{"formula": "unsupported 6-cation-layer Hf0.5Zr0.5O2 (100) slab cleaved from the monoclinic P21/c phase", "case": "1 HF adsorbed on each side of the slab per 27 Å² cell, alternating Hf and Zr cation planes", "xc": "r²SCAN+rVV10", "remark": "not checked against measurements", "surface stress σ_s parallel to the 5.21 Å side of the cell (+ tensile, − compressive) [N/m]": 0.58, "surface stress component perpendicular to the 5.21 Å axis (positive in tension) [N/m]": -0.42, "abs. shear surface stress (along the 5.21 Å cell axis) [N/m]": 0.00}